With rVV10, we obtain for MnVSn2Se8 (P-1) (remark: not the ground state; doubtful: it relaxed to a cell whose proportions differ from the given one's by over 8%) a N(E) within ~0.4 eV of EF of 0.585 states/eV per atom, a spin polarisation in the vicinity of the Fermi level of 31.47 %, an isotropic shear modulus μ (Hill approximation) of 16.62 GPa, a Young's modulus (Voigt–Reuss–Hill average) of 43.95 GPa, a highest Γ-point phonon frequency of the simulation cell of 234.3 cm^-1 and a largest local magnetic moment (spin contribution) of 2.966 Bohr magnetons.
Calculations on the neutral point defect Zr_Al in Zr6Al2P (P31m) (supercell size: 54 atoms) with LDA yield a N(E) within ~0.4 eV of EF of 0.953 states/eV per atom.
Calculations on the point defect C_N in ZrNb2N3 (R32) (with 4.17% carbon) with N12 yield a N(E) within ~0.4 eV of EF of 0.356 states/eV per atom.
Calculations on Cr3B4 (Immm) with rev-vdW-DF2 yield a N(E) within ~0.4 eV of EF of 0.672 states/eV per atom.
With vdW-DF-C09, we obtain for Ga substituting for Cd (site 2 of 3) in Cd5HgO6 (C2/m) (1 in 15) a N(E) within ~0.4 eV of EF of 0.038 states/eV per atom.
With r²SCAN, we obtain for Ti6CoNi5 (C2/m) a N(E) within ~0.4 eV of EF of 0.834 states/eV per atom.
With GGA-PBEsol, we obtain for the point defect Li_Ni in Pt3NiCuAl3 (R3) (on 1 of 4 sublattice sites) a N(E) within ~0.4 eV of EF of 0.415 states/eV per atom.
Calculations on ZrAuGe2 (C2/m) with HSE yield a N(E) within ~0.4 eV of EF of 0.367 states/eV per atom.
Calculations on the point defect S_Te (4-fold site) in Sc3Te4 (Pbam) (on 1 of 16 sublattice sites) with HSE yield a N(E) within ~0.4 eV of EF of 0.273 states/eV per atom.
Calculations on the point defect Hf_V (12-fold site) in V5Se4 (I4/m) (on 1 of 15 sublattice sites) with r²SCAN yield a N(E) within ~0.4 eV of EF of 0.652 states/eV per atom.
With BEEF-vdW, we obtain for TaZnAl2 (P4/mmm) a N(E) within ~0.4 eV of EF of 0.457 states/eV per atom.
With GGA-PBEsol, we obtain for TiNb2Pt (P42/mmc) a N(E) within ~0.4 eV of EF of 0.879 states/eV per atom.
Calculations on the point defect Li_Ga in Y2GaSnGe (P21/m) (on 1 of 6 sublattice sites) with HSE yield a N(E) within ~0.4 eV of EF of 0.414 states/eV per atom.
With HSE, we obtain for Pd6Au5In (Immm) a N(E) within ~0.4 eV of EF of 0.240 states/eV per atom.
Calculations on the neutral point defect V_As in Y10Sn3As3 (P-62m) (supercell size: 32 atoms) with HISS yield a N(E) within ~0.4 eV of EF of 0.591 states/eV per atom.
Calculations on a neutral Ru vacancy in Ru2GeSn (P4/mmm) (32-atom cell) with HISS yield a N(E) within ~0.4 eV of EF of 0.188 states/eV per atom.
Calculations on V3PtRh4 (Amm2) with GGA-PBEsol yield a N(E) within ~0.4 eV of EF of 1.010 states/eV per atom and a ΔH_mix relative to V3Rh5 (Amm2) and V3Pt5 (Amm2) of -1.207 meV atom⁻¹.
Calculations on a neutral Si vacancy (site 3 of 7) in PdNi7GeSi7 (Pm) (32-atom cell) with GGA-PBEsol yield a N(E) within ~0.4 eV of EF of 0.308 states/eV per atom.
Calculations on YSc2Hf3C6 (C2/m) with r²SCAN yield a N(E) within ~0.4 eV of EF of 0.469 states/eV per atom.
With r²SCAN, we obtain for the neutral point defect O_i in SrAg9Zn3 (C2/m) (supercell size: 26 atoms) a N(E) within ~0.4 eV of EF of 0.295 states/eV per atom.
With HSE, we obtain for YTiCu5Pd (Pmm2) a N(E) within ~0.4 eV of EF of 0.456 states/eV per atom and a ΔH_mix relative to YTiPd6 (Pmm2) and YTiCu6 (Pmm2) of -29.36 meV atom⁻¹.
With HSE, we obtain for La8PtAs3Te4 (R-3m) a N(E) within ~0.4 eV of EF of 0.504 states/eV per atom.
Calculations on Ni substituting for Co in MoRuCoAl9 (R3) (1 in 4) with GGA-PBEsol yield a N(E) within ~0.4 eV of EF of 0.377 states/eV per atom, a spin polarisation in the vicinity of the Fermi level of -27.75 % and a largest local magnetic moment (spin contribution) of 0.932 Bohr magnetons.
With mBEEF, we obtain for a neutral Pd-on-Sn antisite in YPd5Sn (P4/mmm) (28-atom cell) a N(E) within ~0.4 eV of EF of 0.468 states/eV per atom.